Calculated properties

Calculations on Ni₇GaAs₂ (space group #139) with HSE yield a calculated band gap of 0.00 eV.
With HSE, we obtain for a (010)-oriented Fe₂P₂O₇ surface (space group #12) (film 4.0 angstroms in thickness) a net magnetic moment of 0.73 μB/atom.
Calculations on potassium at the strontium position (K(Sr)) in SrCa₂WN₄ (space group #31) (substituted fraction x = 1/4) with BLYP yield a net spin moment of the cell of 0.994 μB and a largest spin moment on one atom of 0.141 μB.
Calculations on a (110)-oriented MgFe₄Rh₅ surface (space group #123) (film 4.2 angstroms in thickness) with HSE03 yield a calculated band gap of 0.00 eV.
Calculations on V substituting for Nb in NbW3Mo2C3 (space group P3m1) (1 in 4) with GGA-PBEsol yield a substitution energy of 0.09 eV.
Calculations on a (001)-oriented Ni₈SnAs₂ surface (space group #2) (film 12.0 angstroms in thickness) with MACE-MPA-0 (machine-learned potential) yield a surface energy of 1.52 J/m2.
With PBEsol+D3(BJ), we obtain for a neutral hydrogen interstitial defect (Hᵢ) in GaAl₆As₇ (space group #119) (supercell of 28 atoms) (remark: doubtful) a calculated widest gap near the Fermi level of 1.059 eV.
With HSE, we obtain for a neutral Sn vacancy (12-fold site) in ScCu5Sn2 (space group P4/mmm) (32-atom cell) a density of states within about 0.4 eV of the Fermi level of 0.274 states/eV per atom.
With r2SCAN+D3(BJ)-ATM, we obtain for the (100) surface of RhPdAs (space group P4/nmm) (9.6 Å film) a density of states within about 0.2 eV of the Fermi level of 0.470 states/eV per atom.
With AM05, we obtain for hafnium at the titanium position (Hf(Ti)) (next to 4 Co, 4 Mo and 6 Ti) in Ti₄MoCo₃ (space group #123) (substituted fraction x = 1/16) (remark: doubtful: it includes the strain energy of another functional's geometry) a substitution energy of 0.32 eV.
With vdW-DF2, we obtain for Al substituting for Sn in Mn3SnGe2 (space group P6/mmm) (1 in 6) (remark: doubtful: it includes the strain energy of another functional's geometry) a substitution energy of -0.57 eV.
With r²SCAN, we obtain for a (010)-oriented TbSeO₃Cl surface (space group #62) (film 3.5 angstroms in thickness) a surface energy of 0.48 J/m2.
Calculations on Ti₂Co₃Ir₃ (space group #166) with optB88-vdW yield a formation energy of -0.50 eV/atom.
With r²SCAN, we obtain for Hg₆TeSSe₄ (space group #8) a volume of 30.0 Å³/atom.
With LDA, we obtain for a (101̄0)-oriented Mg₃PdAl₃Ge₂ surface (space group #189) (film 17.5 angstroms in thickness) (remark: doubtful: it includes the strain energy of another functional's geometry) a surface energy of 1.04 J/m2.
With LDA, we obtain for Ba2LiOsO6 (space group Fm-3m) a density of states within about 0.4 eV of the Fermi level of 0.484 states/eV per atom.
Calculations on TlCuZrSe₃ (space group #63) with HSE yield a calculated widest gap near the Fermi level of 1.051 eV and a calculated gap between filled and empty levels of 1.051 eV.
With GGA-PBEsol, we obtain for the (110) surface of BaAsF (space group Cmcm) (8.5 Å film) (remark: doubtful) a density of states within about 0.2 eV of the Fermi level of 0.331 states/eV per atom.
With r²SCAN, we obtain for lanthanum at the barium position (La(Ba)) in BaZn₅ (space group #63) (substituted fraction x = 1/4) a lattice constant a of 10.65 Å, a lattice constant b of 8.299 Å, a lattice constant c of 5.238 Å, a mean distance from the doped site to its 21 nearest neighbours of 3.559 Å and a change in volume per atom of -1.805 %.
With HSE, we obtain for a neutral nitrogen vacancy (V(N)) (site 2 of 3) in In₆N₅As (space group #8) (supercell of 36 atoms) a calculated widest gap near the Fermi level of 0.688 eV and a calculated gap between filled and empty levels of 0.000 eV.
With HSE, we obtain for a neutral boron-on-nickel antisite (B(Ni)) in ScIr₂NiB (space group #123) (supercell of 30 atoms) a density of states within about 0.4 eV of the Fermi level of 0.195 states/eV per atom.
Calculations on MnGa₂S₄ (space group #160) with LDA yield a density of states within about 0.2 eV of the Fermi level of 0.326 states/eV per atom, a spin polarisation near the Fermi level of -4.98 % and a largest spin moment on one atom of 3.946 μB.
In experiments on HfFe2 (MgCu2 type, Fd-3m), the saturation moment per atom is 0.973 μB. Calculations on C14 HfFe₂ with r2SCAN+rVV10 yield a net magnetic moment of 1.23 μB/atom.
With rMS-RPBEl, we obtain for RbVN₂ (space group #122) a volume of 18.1 Å³/atom.